DFT results

Compound, System, Method, Remark, Computed gap of the thin slab with its surface states (with the products adsorbed) [eV]
a-SiO2 slab carrying 1.4 free OH per nm² of surface, "etch step (*O)3Si(OH) + H2O(g) → (*O)2Si(OH)2 + *OH (H2O breaking the Si-O back bond, with a neighbouring group of the surface as the proton's relay), at the silicon atom originally bound to oxygen at 1.62, 1.64, 1.64 and 1.66 Å, with the 1.64 Å bond being cleaved, 1.45 nm² slab model", HSE06-D3(BJ)//r2SCAN+rVV10, "one patch of a glass that a learned potential made; one site of one small amorphous model; other bonds change too; the product has a lower form; the surface is metastable, as it has a lower form", 6.99
"Si(100)-(2×1), with one F on each dimer atom", "etch step (*Si)2(*SiF)SiF + HF(g) → (*Si)2SiF2 + *SiHF (HF breaking the Si-Si dimer bond; doped with As; As in place of a subsurface Si, two bonds from the site), 1.18 nm² cell", HSE06-D3(BJ)//r2SCAN+rVV10, "a state is metallic, and so sensitive to the k-mesh; for very heavy doping, and the dopant's effect is uncertain by about 0.1 eV; its electronic state is in doubt; its k-points omit Γ, so the gap may be too wide", 0.00